Simulation summary

amorphous LaAlO3, one Kr atom; r2SCAN+rVV10 (remark: not checked against measurements; a learned potential made the glass; in some cells a lower path may be missing, or what the saddle joins is unconfirmed, or the barrier is only a lower bound for its path); barrier to permeation (highest point of the easiest path through the glass, relative to the free gas, median over 5 cells): 4.43 eV; barrier to permeation with zero-point energy (highest point of the easiest path through the glass, relative to the free gas, median over 5 cells): 4.46 eV
CaMgSi2O6 (amorphous), one H2O molecule, at one cell's bottleneck, in a ring of 3 Ca, 1 Mg, 2 Si and 6 O atoms, centred 1.14 Å from the nearest atom of the undisturbed glass, closest contact H to O 1.37 Å; rev-vdW-DF2 on r2SCAN+rVV10 geometries (remark: not checked against measurements; a learned potential made the glass; bonds of the glass change; for the intact gas, which may also react with the glass; a lower path may be missing); barrier to permeation (highest point of the easiest path through the glass, relative to the free gas): 1.50 eV; barrier to diffusion (highest point of the easiest path through the glass, relative to the lowest site): 2.35 eV
amorphous GeS2, one CO2 molecule, at one cell's bottleneck, centred 1.87 Å from the nearest atom of the undisturbed glass, closest contact O to S 2.87 Å; r2SCAN on r2SCAN+rVV10 geometries (remark: not checked against measurements; a learned potential made the glass); barrier to permeation (highest point of the easiest path through the glass, relative to the free gas): 0.73 eV
La2Si2O7 (amorphous), one triplet O2 molecule, single-cell bottleneck, center-to-nearest-atom distance 1.36 Å in the pristine glass, closest gas–glass approach 2.51 Å between O and O; rev-vdW-DF2 on r2SCAN+rVV10 geometries (remark: not checked against measurements; a learned potential made the glass; bonds of the glass change; the search can miss sites where the gas takes an electron or reacts; a lower path may be missing); barrier to permeation (highest point of the easiest path through the glass, relative to the free gas): 2.15 eV; barrier to diffusion (highest point of the easiest path through the glass, relative to the lowest site): 2.15 eV